Simulation summary

wurtzite AlN with Sb on 33.3% of the cation sites, stress-free, one quasi-random Al32Sb16N48 cell | LDA (remark: the same calculation in r2SCAN+rVV10 missed its lab check; the gap is narrow, which makes responses unsure; linear only in small fields; functionals disagree widely) | thickness-extensional coupling factor squared, k_t² 2.2 %
wurtzite ZnO with Mg on 16.7% of the cation sites, (0001) film at -3% biaxial strain, one quasi-random Zn40Mg8O48 cell | r2SCAN (remark: not checked against measurements) | thickness-extensional coupling factor squared, k_t² 4.4 %
Sc-doped wurtzite AlN (33.3% of cations replaced), dopants in full columns along [0001], stress-free, Al32Sc16N48 cell | PBEsol (remark: the same calculation in r2SCAN+rVV10 missed its lab check) | thickness-extensional coupling factor squared, k_t² 20.9 %
wurtzite AlN with Lu on 25% of the cation sites, stress-free, one quasi-random Al36Lu12N48 cell | r²SCAN+rVV10 (remark: this method missed its lab check) | thickness-extensional coupling factor squared, k_t² 13.2 %
calcium- and titanium-codoped wurtzite AlN, with 16.7% and 16.7% of cation sites occupied, respectively, (0001) film at -1% biaxial strain, one quasi-random Al32Ca8Ti8N48 cell | LDA (remark: the same calculation in r2SCAN+rVV10 missed its lab check) | thickness-extensional coupling factor squared, k_t² 7.6 %
wurtzite GaN with Mg on 8.33% of the cation sites and Nb on 4.17% of the cation sites, stress-free, one quasi-random Ga42Mg4Nb2N48 cell | r2SCAN (remark: not checked against measurements) | thickness-extensional coupling factor squared, k_t² 2.1 %
cation-deficient wurtzite Al0.75Sc0.25N with 6.25% of cation sites vacant to compensate Zr on 18.8% of cation sites, stress-free, one quasi-random Al24Sc12Zr9N48 cell | LDA (remark: the same calculation in r2SCAN+rVV10 missed its lab check) | thickness-extensional coupling factor squared, k_t² 26.2 %
wurtzite GaN doped with 25% Sc on the cation sites, (0001) film at +3% biaxial strain, one quasi-random Ga36Sc12N48 cell | PBEsol (remark: not checked against measurements) | thickness-extensional coupling factor squared, k_t² 17.4 %
calcium- and hafnium-codoped wurtzite AlN, with 8.33% and 8.33% of cation sites occupied, respectively, (0001) film at -3% biaxial strain, one quasi-random Al40Ca4Hf4N48 cell | PBEsol (remark: the same calculation in r2SCAN+rVV10 missed its lab check) | thickness-extensional coupling factor squared, k_t² 3.6 %
wurtzite AlN doped with 33.3% Gd on the cation sites, (0001) film at +2% biaxial strain, one quasi-random Al32Gd16N48 cell | r2SCAN (remark: the same calculation in r2SCAN+rVV10 missed its lab check) | thickness-extensional coupling factor squared, k_t² 13.0 %
wurtzite ZnO doped with 8.33% Be on the cation sites, (0001) film at 0% biaxial strain, one quasi-random Zn44Be4O48 cell | LDA (remark: not checked against measurements) | thickness-extensional coupling factor squared, k_t² 6.9 %
wurtzite ZnO doped with 25% Be on the cation sites, (0001) film at +1% biaxial strain, one quasi-random Zn36Be12O48 cell | r²SCAN+rVV10 (remark: not checked against measurements) | thickness-extensional coupling factor squared, k_t² 8.0 %
zinc- and titanium-codoped wurtzite AlN, with 16.7% and 16.7% of cation sites occupied, respectively, (0001) film at +1% biaxial strain, one quasi-random Al32Zn8Ti8N48 cell | LDA (remark: the same calculation in r2SCAN+rVV10 missed its lab check) | thickness-extensional coupling factor squared, k_t² 13.1 %
boron- and gadolinium-codoped wurtzite AlN, with 8.33% and 8.33% of cation sites occupied, respectively, stress-free, one quasi-random Al40B4Gd4N48 cell | r2SCAN (remark: the same calculation in r2SCAN+rVV10 missed its lab check) | thickness-extensional coupling factor squared, k_t² 7.9 %
wurtzite AlN with B on 25% of the cation sites, with the dopants confined to every second basal plane, stress-free, Al36B12N48 cell | PBEsol (remark: the same calculation in r2SCAN+rVV10 missed its lab check) | thickness-extensional coupling factor squared, k_t² 6.6 %
zinc- and tantalum-codoped wurtzite AlN, with 33.3% and 16.7% of cation sites occupied, respectively, stress-free, one quasi-random Al24Zn16Ta8N48 cell | LDA (remark: the same calculation in r2SCAN+rVV10 missed its lab check; linear only in small strains) | thickness-extensional coupling factor squared, k_t² 14.9 %
strontium- and titanium-codoped wurtzite GaN, with 8.33% and 8.33% of cation sites occupied, respectively, stress-free, one quasi-random Ga40Sr4Ti4N48 cell | r²SCAN+rVV10 (remark: not checked against measurements) | thickness-extensional coupling factor squared, k_t² 1.9 %
wurtzite AlN doped with 25% Sc on the cation sites, (0001) film at -1% biaxial strain, one quasi-random Al36Sc12N48 cell | r2SCAN (remark: the same calculation in r2SCAN+rVV10 missed its lab check) | thickness-extensional coupling factor squared, k_t² 11.2 %
wurtzite AlN doped with 8.33% Lu on the cation sites, (0001) film at -2% biaxial strain, one quasi-random Al44Lu4N48 cell | r2SCAN (remark: the same calculation in r2SCAN+rVV10 missed its lab check) | thickness-extensional coupling factor squared, k_t² 4.6 %
wurtzite GaN doped with 41.7% Sc on the cation sites, (0001) film at -1% biaxial strain, one quasi-random Ga28Sc20N48 cell | PBEsol (remark: not checked against measurements) | thickness-extensional coupling factor squared, k_t² 8.3 %
wurtzite Al0.83Sc0.17N doped with 2.08% La on the cation sites, stress-free, one quasi-random Al39Sc8LaN48 cell | PBEsol (remark: the same calculation in r2SCAN+rVV10 missed its lab check) | thickness-extensional coupling factor squared, k_t² 13.3 %
wurtzite GaN with Li on 16.7% of the cation sites and Nb on 16.7% of the cation sites, stress-free, one quasi-random Ga32Li8Nb8N48 cell | r2SCAN (remark: not checked against measurements; the gap is narrow, which makes responses unsure) | thickness-extensional coupling factor squared, k_t² 2.4 %
wurtzite Al0.67Sc0.33N in which Si replaces 8.33% of the cations and C replaces 8.33% of the anions, stress-free, one quasi-random Al28Sc16Si4C4N44 cell | PBEsol (remark: the same calculation in r2SCAN+rVV10 missed its lab check) | thickness-extensional coupling factor squared, k_t² 25.1 %
wurtzite Al0.67Sc0.33N in which Be replaces 8.33% of the cations and O replaces 8.33% of the anions, stress-free, one quasi-random Al28Sc16Be4N44O4 cell | PBEsol (remark: the same calculation in r2SCAN+rVV10 missed its lab check; functionals disagree widely) | thickness-extensional coupling factor squared, k_t² 24.7 %